Calculations on La2AlGaO6 (space group R-3, #148) with PBE+D3(BJ) (remark: doubtful: it includes the strain energy of another functional's geometry) yield a LaGaO3–LaAlO3 mixing energy (R-3c endmembers as reference) of 4.325 meV atom⁻¹.